DFT results

Within r2SCAN+U shifted to the HSE06 gap, K4 Mn2 O7 (C2/m) is found to have a refractive index (589 nm, 38° from c) of 1.77, a nb(589 nm) of 1.90 and a refractive index n at 25° from [100] (λ = 589 nm) of 1.94.
Within r2SCAN+rVV10 shifted to the HSE06 gap, Br6 K1 Pb1 Tb1 (P-31c) is found to have an index of refraction at 589 nm for light polarized perpendicular to the c-axis of 1.96 and a refractive index along the c axis at 589 nm of 1.90.
KBaScCl6 (P-31c) was studied in r2SCAN+rVV10 shifted to the HSE06 gap, where its index of refraction at 589 nm for light polarized perpendicular to the c-axis equals 1.70 and its refractive index along the c axis at 589 nm equals 1.68.
Within r2SCAN shifted to the HSE06 gap, Cr12 Ga2 Mg3 Se24 (I-4m2) is found to have an index of refraction at 589 nm for light polarized perpendicular to the c-axis of 3.55 and a refractive index along the c axis at 589 nm of 3.62.
Within r2SCAN shifted to the HSE06 gap, AcHgH2F8 (P-1) is found to have a n (λ = 589 nm, E at 56° to b) of 1.77, a refractive index (589 nm, 28° from c) of 2.00 and a refractive index n at 27° from [100] (λ = 589 nm) of 2.29.
Cl6 Ir1 Rb1 Tl1 (P312) was studied in r2SCAN+rVV10 shifted to the HSE06 gap, where its index of refraction at 589 nm for light polarized perpendicular to the c-axis equals 1.29 and its refractive index along the c axis at 589 nm equals 1.93.
Within r2SCAN shifted to the HSE06 gap, Ag2CdSiSe2S2 (Fmm2) is found to have a refractive index along the a axis at 589 nm of 2.60, a nb(589 nm) of 2.75 and a refractive index along the c axis at 589 nm of 2.75.
Bi1 Na1 O6 Si2 (C2/c) was studied in r2SCAN shifted to the HSE06 gap + spin-orbit coupling, where its refractive index n at 32° from [100] (λ = 589 nm) equals 1.81, its nb(589 nm) equals 1.82 and its refractive index (589 nm, 46° from c) equals 1.93.
Al2Ge2O7 (P21/c) was studied in r2SCAN shifted to the HSE06 gap, where its refractive index (589 nm, 25° from c) equals 1.69, its nb(589 nm) equals 1.71 and its refractive index n at 11° from [100] (λ = 589 nm) equals 1.73.
Within r2SCAN+rVV10 shifted to the HSE06 gap, As1 Cl6 Cs1 Hg1 (P312) is found to have an index of refraction at 589 nm for light polarized perpendicular to the c-axis of 1.97 and a refractive index along the c axis at 589 nm of 1.94.
Br1 Cl1 Ti1 (Pmn2_1) was studied in r2SCAN+U+rVV10 shifted to the HSE06 gap, where its refractive index along the a axis at 589 nm equals 2.04, its nb(589 nm) equals 2.07 and its refractive index along the c axis at 589 nm equals 1.89.
Within r2SCAN shifted to the HSE06 gap + spin-orbit coupling, RbKCdPb (Ama2) is found to have a refractive index along the a axis at 589 nm of 3.39, a nb(589 nm) of 3.62 and a refractive index along the c axis at 589 nm of 2.23.